{"formula": "MgRu2O6", "sg": "No. 150", "case": "Ru-99 Moessbauer spectrometry", "xc": "r²SCAN", "average isomer shift relative to Ru metal [mm/s]": 0.01}